First-principles data

An In atom (neighbours O at 2.01, 2.05, 2.07 and 2.08 Å; nearest metal Ga at 3.16 Å; 3.41 Å from the defect) at an O vacancy holding one H (charge 0; as H on metal; the missing O was bonded to 3 Ga; nearest metals Ga at 1.8 Å, Ga at 2.1 Å, Ga at 2.3 Å, Zn at 2.8 Å and Ga at 3.1 Å) in amorphous In-Ga-Zn-O (In:Ga:Zn = 1:4:1) was studied in r2SCAN meta-GGA (remark: not checked against measurements; a learned potential made the glass; this method's Ga and In couplings were 30 to 70% too small in two measured radicals; the isotropic part lacks core polarization; this form is never the stable one in HSE06), where its ¹¹⁵In isotropic hyperfine coupling constant equals 136 MHz, its weakest principal hyperfine coupling to the indium-115 nucleus equals 134 MHz, its intermediate-magnitude principal value of the ¹¹⁵In hyperfine tensor equals 134 MHz and its largest-magnitude principal value of the ¹¹⁵In hyperfine tensor equals 140 MHz. CH2OH* splitting into CH2* and OH* on the (110) facet of D0₂₃-ZrAl3, Al-terminated was studied in r2SCAN+rVV10//rev-vdW-DF2 (remark: not checked against measurements), where its ΔrE for separately adsorbed species equals -1.97 eV. Within DFT (PBEsol), the band of the torsion of OH bonded to Si (2 modes per cell) at the reacting site before the step O-HfCl3* + glycol → O-HfCl2(OCH2CH2OH)* + HCl (earlier: HfCl4 binds at O-H and loses Cl as HCl) on (101)-oriented alpha-cristobalite SiO2 with 4.9 Q3 Si-OH surface sites per nm² (1.6 nm² cell) (remark: not checked against measurements; less sure, as it couples to atoms that were held; rough, from few k-points) is found to have a per-cell infrared absorption intensity summed over x and y in the surface plane of 210 km/mol. Within ωB97M-V//r2SCAN+rVV10, the reaction Al(NH2)3* → Al vacancy + Al(NH2)3(g) at a top Al atom (originally bonded to 3 O and 3 F) on F-terminated α-Al2O3(0001) (15.3 F/nm²) (1.37 nm² cell) (remark: not checked against measurements) is found to have an energy to desorb the etch product of 5.04 eV. the reaction SiH3CH3* → SiH2CH3* + H* on Si-terminated tetragonal MoSi2(112) precovered with 4.0 PF3 per nm² (1.24 nm² cell) was studied in rev-vdW-DF2 (remark: this method missed its lab check on clean surfaces' barriers; the layer has a lower arrangement that the search missed; the surface itself rearranges; counts from the reactant's rearranged layer; the top may be too high, as its layer is in a higher form than the reactant's; the search may have missed a lower arrangement of the layer; only an estimate, as no saddle converged; it binds differently on the clean surface), where its coverage-induced shift of the transition-state energy from its clean-surface value, both relative to the gas phase equals 0.39 eV. The complex formed by an interstitial hydrogen atom and fluorine replacing oxygen in rock-salt MgO (charge 0, C3v symmetry, local vibrational mode: the 2nd highest of 2) was studied in HSE06 at r2SCAN's lattice, where its harmonic frequency equals 1361 cm-1. Sodium on a lattice site in cubic C (Fd-3m, cubic) (charge -1, spin 1, about C2v symmetry, nucleus: C with 4 C at 1.52 to 1.55 Å, 2.25 Å from the atom with the most spin, mean of 4 alike) was studied in PBEsol on HSE06 geometries (remark: not a gapped ground state in this method), where its isotropic ¹³C hyperfine coupling constant equals 16.0 MHz, its ¹³C anisotropic hyperfine parameter b (A∥ = a + 2b) equals 1.82 MHz and its Voronoi atomic spin population ρ equals 0.031 electrons. the vapor-phase conversion of TaHCl4 and BH3 into TaH2Cl3 and BH2Cl by exchange of ligands was studied in ωB97M-V//ωB97X-D3(BJ) (remark: not checked against measurements), where its 298 K reaction enthalpy equals 42.8 kJ mol⁻¹, its reaction Gibbs energy ΔrG at 100 °C and 1 bar equals 36.4 kJ mol⁻¹, its reaction Gibbs energy ΔrG at 200 °C and 1 bar equals 34.7 kJ mol⁻¹, its reaction Gibbs energy ΔrG at 300 °C and 1 bar equals 33.1 kJ mol⁻¹ and its reaction Gibbs energy ΔrG at 400 °C and 1 bar equals 31.5 kJ mol⁻¹.